{"formula": "first transition state in cleaving the Sc-O bond of a Sc(OH)F(H2O)-OSc(OH)2(H2O) cluster (model of Sc2O3) with H2O2 in water, keeping the O-O bond of H2O2", "case": "3 further explicit waters, etchant at 1 mol/L, a path on which the metal first binds the new group; at this point: Sc-O forms", "xc": "B3LYP-D4/C-PCM", "Sc–O distance to the leaving group [Å]": 2.057, "abs(ν_imag) [cm^-1]": 73, "Sc···O distance for the bond being formed [Å]": 2.951, "angle between the forming bond and the leaving-group bond [deg]": 69}